First-principles data

1. SrCaScCuO6 [F-43m]: MS2 (remark: doubtful: the gap is so narrow that the bands may be crossed or inverted) theoretical band gap 0.14 eV